First-principles data

An O atom (bonded to 2 In and 2 Zn; 2.53 Å from the defect) at an O vacancy with one H 3.4 Å away (charge -1; as H on metal; the missing O was bonded to 3 In and 1 Zn; the metals nearest to the vacant site are In at 1.7 Å, Zn at 2.0 Å, Zn at 2.2 Å, Zn at 2.7 Å and Zn at 3.0 Å) in amorphous In-Zn oxide (In:Zn = 1:3) was studied in HSE06 on r2SCAN geometries (remark: such values missed their lab check; a learned potential made the glass; it may ionize in a larger cell; metals trap two of the electrons, and in HSE06 such forms are almost never as stable as charge +1), where its NQCC C_Q for ¹⁷O equals -2.98 MHz.
An O atom (bonded to 2 In and 2 Zn; 2.87 Å from the defect) at an O vacancy with one H 2.6 Å away (charge -1; as H on metal; the missing O was bonded to 3 In and 1 Zn; the metals nearest to the vacant site are Ga at 1.7 Å, In at 1.7 Å, In at 2.5 Å, In at 2.9 Å and Zn at 3.2 Å) in amorphous In-Ga-Zn oxide (In:Ga:Zn = 4:1:1) was studied in LAK on r2SCAN geometries (remark: such values missed their lab check; a learned potential made the glass; metals trap two of the electrons, and in HSE06 such forms are almost never as stable as charge +1), where its NQCC C_Q for ¹⁷O equals 2.26 MHz.
Within r²SCAN, an O atom (bonded to 3 Ga; 2.89 Å from the defect) at an O vacancy holding one H (charge -1; as H on metal; the missing O was bonded to 2 Ga and 1 Zn; nearest metals Ga at 1.6 Å, Ga at 1.6 Å, Zn at 2.3 Å, Ga at 2.9 Å and Ga at 3.1 Å) in non-crystalline Ga-Zn oxide of metal composition Ga:Zn = 5:1 (remark: such values missed their lab check; a learned potential made the glass; metals trap two of the electrons) is found to have a NQCC C_Q for ¹⁷O of 6.21 MHz and an EFG asymmetry parameter η of 0.13.
An O atom (of a hydroxyl; neighbours Zn at 2.10 Å (which has 4 O), In at 2.24 Å (6 O), In at 2.30 Å (6 O); H at 0.984 Å; 0.98 Å from the defect) at interstitial H (charge +1; as a hydroxyl; nearest metals Zn at 2.4 Å, Zn at 2.4 Å, In at 2.5 Å, In at 2.6 Å and In at 2.7 Å) in non-crystalline In–Ga–Zn oxide with [In]:[Ga]:[Zn] = 2:1:3 was studied in r²SCAN (remark: such values missed their lab check; a learned potential made the glass), where its NQCC C_Q for ¹⁷O equals -5.46 MHz and its EFG asymmetry parameter η equals 0.56.
Within r²SCAN, an O atom (bonded to 2 In and 1 Ga; 2.76 Å from the defect) at an O vacancy (charge +2; the missing O was bonded to 4 In; nearest metals In at 2.1 Å, In at 2.4 Å, In at 2.4 Å, In at 2.7 Å and In at 3.6 Å) in non-crystalline In–Ga–Zn oxide with [In]:[Ga]:[Zn] = 10:1:1 (remark: such values missed their lab check; a learned potential made the glass) is found to have a NQCC C_Q for ¹⁷O of 3.08 MHz and an EFG asymmetry parameter η of 0.83.
An O atom (bonded to 3 Ga; 2.43 Å from the defect) at an O vacancy holding two H (charge +2; as one H on metal and a hydroxyl; the missing O was bonded to 2 Ga and 2 Zn; nearest metals Ga at 1.9 Å, Zn at 1.9 Å, Ga at 2.4 Å, Zn at 2.5 Å and Zn at 3.3 Å) in non-crystalline Ga-Zn oxide of metal composition Ga:Zn = 2:1 was studied in HSE06 on r2SCAN geometries (remark: such values missed their lab check; a learned potential made the glass), where its NQCC C_Q for ¹⁷O equals 4.96 MHz.
An O atom (bonded to 2 In and 1 Ga; 3.56 Å from the defect) at interstitial H (charge -1; as H on metal; nearest metals In at 1.8 Å, In at 2.0 Å, In at 3.0 Å, In at 3.4 Å and Ga at 3.5 Å) in non-crystalline In-Ga oxide of metal composition In:Ga = 2:1 was studied in r²SCAN (remark: such values missed their lab check; a learned potential made the glass; usually not the lowest form at this charge; includes a lasting rearrangement of the glass), where its NQCC C_Q for ¹⁷O equals 5.09 MHz and its EFG asymmetry parameter η equals 0.46.
Within HSE06 on r2SCAN geometries, an O atom (bonded to 4 In; 2.67 Å from the defect) at an O vacancy holding one H (charge -1; as H on metal; the missing O was bonded to 3 In and 1 Zn; nearest metals In at 1.9 Å, In at 2.1 Å, In at 2.6 Å, Zn at 2.7 Å and In at 2.9 Å) in non-crystalline In-Zn oxide of metal composition In:Zn = 2:1 (remark: such values missed their lab check; a learned potential made the glass; it may ionize in a larger cell; metals trap two of the electrons, and in HSE06 such forms are almost never as stable as charge +1) is found to have a NQCC C_Q for ¹⁷O of -1.51 MHz.
An O atom (bonded to 2 Ga and 1 Zn; 3.06 Å from the defect) at interstitial H (charge -1; as H on metal; nearest metals Ga at 1.5 Å, Ga at 2.6 Å, Ga at 2.8 Å, Ga at 3.4 Å and Zn at 3.4 Å) in non-crystalline In–Ga–Zn oxide with [In]:[Ga]:[Zn] = 1:2:1 was studied in HSE06 on r2SCAN geometries (remark: such values missed their lab check; a learned potential made the glass; usually not the lowest form at this charge; includes a lasting rearrangement of the glass), where its NQCC C_Q for ¹⁷O equals 4.72 MHz.
An O atom (bonded to 4 Zn; 3.36 Å from the defect) at an O vacancy holding two H (charge 0; as two H on metals; the missing O was bonded to 1 Ga and 3 Zn; nearest metals Ga at 1.8 Å, Zn at 2.0 Å, Zn at 2.7 Å, Zn at 2.8 Å and Zn at 3.1 Å) in non-crystalline Ga-Zn oxide of metal composition Ga:Zn = 1:5 was studied in HSE06 on r2SCAN geometries (remark: such values missed their lab check; a learned potential made the glass; the sign means little, as η is near 1), where its NQCC C_Q for ¹⁷O equals -1.79 MHz.
Within HSE06 on r2SCAN geometries, an O atom (bonded to 2 In and 1 Ga; 3.26 Å from the defect) at an O vacancy holding one H (charge +1; as H on metal; the missing O was bonded to 3 In and 1 Zn; nearest metals In at 1.8 Å, Zn at 2.0 Å, In at 2.2 Å, Ga at 3.5 Å and Zn at 3.7 Å) in non-crystalline In–Ga–Zn oxide with [In]:[Ga]:[Zn] = 2:1:2 (remark: such values missed their lab check; a learned potential made the glass; includes a lasting rearrangement of the glass) is found to have a NQCC C_Q for ¹⁷O of 5.72 MHz.
Within LAK on r2SCAN geometries, an O atom (bonded to 3 In; 3.26 Å from the defect) at interstitial H (charge -1; as a hydroxyl; nearest metals Ga at 2.4 Å, In at 2.6 Å, In at 2.7 Å, In at 2.8 Å and In at 2.9 Å) in amorphous In-Ga oxide (In:Ga = 3:1) (remark: such values missed their lab check; a learned potential made the glass; metals trap two of the electrons, and in HSE06 such forms are almost never as stable as charge +1; includes a lasting rearrangement of the glass; the sign means little, as η is near 1) is found to have a NQCC C_Q for ¹⁷O of 4.46 MHz.
An O atom (bonded to 1 Ga and 3 Zn; 3.00 Å from the defect) at an O vacancy (charge 0; the missing O was bonded to 3 Zn; nearest metals Zn at 1.6 Å, Zn at 1.7 Å, Zn at 2.1 Å, Zn at 3.0 Å and Zn at 3.0 Å) in amorphous In-Ga-Zn oxide (In:Ga:Zn = 1:1:4) was studied in HSE06 on r2SCAN geometries (remark: such values missed their lab check; a learned potential made the glass), where its NQCC C_Q for ¹⁷O equals -2.75 MHz.
Within HSE06 on r2SCAN geometries, an O atom (bonded to 2 Ga and 1 Zn; 2.56 Å from the defect) at interstitial H (charge -1; as H on metal; nearest metals Zn at 1.7 Å, Zn at 1.8 Å, Ga at 3.1 Å, Zn at 3.1 Å and Ga at 3.2 Å) in non-crystalline In–Ga–Zn oxide with [In]:[Ga]:[Zn] = 3:2:1 (remark: such values missed their lab check; a learned potential made the glass; usually not the lowest form at this charge) is found to have a NQCC C_Q for ¹⁷O of 5.78 MHz.
Within r²SCAN, an O atom (bonded to 1 In and 2 Ga at 1.83 to 2.14 Å) (the lower in coupling of 2 such) in non-crystalline In-Ga oxide of metal composition In:Ga = 1:2 (defect-free quenched configuration #8) (remark: such values missed their lab check; a learned potential made the glass) is found to have a NQCC C_Q for ¹⁷O of 5.59 MHz and an EFG asymmetry parameter η of 0.40.
Within r²SCAN, an O atom (bonded to 2 Ga and 1 Zn; 2.92 Å from the defect) at interstitial H (charge -1; as H on metal; nearest metals Zn at 1.6 Å, Zn at 1.8 Å, In at 2.6 Å, Ga at 3.1 Å and Ga at 3.4 Å) in non-crystalline In–Ga–Zn oxide with [In]:[Ga]:[Zn] = 2:3:1 (remark: such values missed their lab check; a learned potential made the glass; usually not the lowest form at this charge; includes a lasting rearrangement of the glass) is found to have a NQCC C_Q for ¹⁷O of 3.64 MHz and an EFG asymmetry parameter η of 0.67.